[DFT (r2SCAN)] amorphous InGaZnO4 quenched at 270 K/ps, Zn atom (bonded to 3 O; to 4 O without the defect; 3.58 Å from the defect) at an O vacancy holding one H (charge -1; as H on metal; the missing O was bonded to 2 In and 1 Zn; nearest metals In at 1.9 Å, In at 2.0 Å, In at 2.6 Å, Ga at 3.2 Å and Ga at 3.3 Å) (remark: such values missed their lab check; a learned potential made the glass; metals trap two of the electrons, and in HSE06 such forms are almost never as stable as charge +1; includes a lasting rearrangement of the glass): quadrupole coupling C_Q of ⁶⁷Zn = 49.9 MHz, field-gradient asymmetry η = 0.63